- perovskite BaTiO3 with 4 Pb for Ba in 8 formula units, one quasi-random cell, stress-free, space group P42mc, pseudocubic axes a ≤ b ≤ c: PBEsol on r2SCAN+rVV10 geometries (remark: not checked against measurements) mean Z*_aa(Ba) 2.85 e, bb component of the Born effective charge tensor averaged over Ba sites 2.85 e, ⟨Z*_cc⟩ of Ba 2.92 e, mean Z*_aa(Pb) 3.57 e, bb component of the Born effective charge tensor averaged over Pb sites 3.57 e, ⟨Z*_cc⟩ of Pb 3.55 e